Simulation summary

With r²SCAN, we obtain for an O atom (bonded to 3 In and 1 Zn; 3.27 Å from the defect) at an O vacancy holding two H (charge +2; as one H on metal and a hydroxyl; the missing O was bonded to 1 In, 1 Ga and 1 Zn; nearest metals Zn at 1.9 Å, In at 2.1 Å, Ga at 2.7 Å, Zn at 3.4 Å and Zn at 3.4 Å) in low-density amorphous structure of InGaZnO4 at 5.53 grams per cubic centimetre (remark: such values missed their lab check; a learned potential made the glass) a ¹⁷O quadrupole coupling constant (C_Q) of 1.35 MHz and an EFG tensor asymmetry of 0.66.